Simulation summary

1. RhSn2, slab cut parallel to the (101) plane, ~11 Å thick, outermost Sn replaced by Ga: MS-PBEl density of states within about 0.2 eV of the Fermi energy 0.509 states/eV per atom
2. YTaGe (space group P4/nmm, tetragonal), (100)-oriented surface, 6.0 Å thick film: vdW-DF3-opt1 density of states within about 0.2 eV of the Fermi energy 1.214 states/eV per atom
3. MgBeCdSe3 (space group Cc, monoclinic): SevenNet-l3i5 (machine-learned potential) transverse sound velocity vt of the polycrystalline aggregate 2.161 km/s, Debye characteristic temperature from elastic data 249.6 K
4. Pd2Au4In3, slab cut parallel to the (001) plane, thickness ≈ 8 Å, indices referred to the ordered cell, Ag substituted for the outermost In: HSE06 work function 4.60 eV